DFT results

| compound | space group | theory | density of states at the Fermi level [per eV per atom] |
|---|---|---|---|
| AgGa₅ | Cmmm, orthorhombic | r2SCAN | 0.35 |
| Hf₂CuZn₃ | Pmm2, orthorhombic | r2SCAN | 0.67 |
| Ba₆Sr₂Cu₇CoO₂₄ | Pmm2, orthorhombic | r2SCAN | 0.35 |
| NbMnRh₆ | P4/mmm, tetragonal | r2SCAN | 0.77 |
| HfTi2PtN | P4/mmm | r2SCAN | 0.49 |
| Sc5MgPd4 | P4/mmm | r2SCAN | 0.69 |
| Cu6Au2Ge | P2/m | r2SCAN | 0.29 |
| TaCoGa₂ | P4/mmm, tetragonal | r2SCAN | 0.34 |
| Ca₂PdGa₁₂ | P4/mmm, tetragonal | r2SCAN | 0.25 |
| CaCoRuSi2 | I-4m2 | r2SCAN | 0.55 |
| Co2CuSnGe | Pmma | r2SCAN | 0.44 |
| Mg₈InSn₄ | Pm3̄m, cubic | r2SCAN | 0.28 |
| ordered Hf₀.₇₅Zr₀.₂₅Ir₃ | P4/mmm, tetragonal | r2SCAN | 0.67 |
| LaPt₅Si₂ | Immm, orthorhombic | r2SCAN | 0.38 |
| ScPdAl₂ | Cmcm, orthorhombic | r2SCAN | 0.42 |
| Sc₂CoNi | Amm2, orthorhombic | r2SCAN | 0.74 |